compound; space group; method; volume [Å³ per atom]
intermetallic Hg2IrCu3; R-3m; PET-MAD-S 1.6 (machine-learned potential); 15.1